Simulation summary

crystal, system, theory, remark, N_contacts/A for Zr(film)–Ru(electrode) [per nm²], min. contact length (film Zr to electrode Ru) [angstrom], mean contact distance between the film's zirconium and the electrode's ruthenium atoms [angstrom], N_contacts/A for Hf(film)–Ru(electrode) [per nm²], min. contact length (film Hf to electrode Ru) [angstrom], mean contact distance between the film's hafnium and the electrode's ruthenium atoms [angstrom]
a shorted capacitor of polar (Pca21) Hf0.5Zr0.5O2 (111) between Ru(0001) electrodes, "6 cation planes thick, ordered alloy, hcp Ru strained to fit the film, abrupt single-domain model, polarization counted from cubic fluorite, with 1/2 O removed and 1/2 N added for each outermost cation at its top interface, polarized toward the top interface, at the interface that the polarization points toward", r²SCAN+rVV10, not checked against measurements, 19.9, 2.67, 3.32, 17.7, 2.79, 3.23